Simulation summary

[r²SCAN] oxygen vacancy with 2 incorporated hydrogen atoms near the interface of amorphous HfO2 on amorphous In2O3, 0.0 Å into the amorphous HfO2 from interface 1 (remark: one site in one model; shallow levels aren't counted; the passivant doesn't stay bonded at the defect; a nearby site is lower; a lower state of another sort isn't counted; its depth differs with its charge): equilibrium charge state over the entire bandgap of amorphous In2O3 = 4 e
[RPBE] supported Ag_5 cluster on bare c-TaN(100) with a distorted substrate, lowest form found, unreacted with the surface (remark: the same calculation in r2SCAN+rVV10 missed its lab check; a larger cell may hold a lower, longer shape; a soft, vacancy-free slab, unlike the real crystal): cluster binding energy per atom vs. separated adatoms on the surface (positive = bound) = 0.23 eV, dissociation energy for loss of one atom as an isolated adatom = 0.38 eV, formation energy per metal atom (reference: bulk metal) = 0.47 eV, Eb/n relative to isolated gas-phase atoms (positive = bound) = 1.55 eV, energy cost of dividing into two surface-bound clusters with 3 and 2 atoms = 0.50 eV
[r²SCAN+rVV10] adsorbate-free m-HfO2(-111), top Hf atom (originally bonded to 6 O) carrying 4 tfac (the surface has 4 H on its O atoms; tfac = trifluoroacetylacetonate), 1.31 nm² cell (remark: a state may be metastable; crowded by its periodic images): Bader charge of the Hf atom = 2.76 e, total ligand charge from Bader analysis = -3.02 e, Δz of the Hf atom (positive outward) = 2.29 Å, smallest bond length linking the hafnium atom to the surface = 1.97 Å, remaining surface coordination of the Hf atom, ligands excluded = 2
[ωB97M-V//r²SCAN+rVV10] HfF4(100) surface, reaction Hf* + 4 F* + 2 CO(g) → Hf vacancy + HfF4(CO)2(g) at a top Hf atom (originally bonded to 6 F), 1.52 nm² cell (remark: not checked against measurements): overall reaction energy per atom removed = 3.12 eV